Computed values

[PBE0-D3(BJ)] gaseous BMe2(OCH2CF3): dipole moment μ = 2.19 D, energy of the highest occupied molecular orbital = -8.58 eV, computed E_LUMO − E_HOMO = 8.31 eV, ZPE = 331.3 kJ mol⁻¹, standard molar entropy at 298 K = 418 J/(mol K), harmonic ν̃ of the most intense IR band = 1387 cm^-1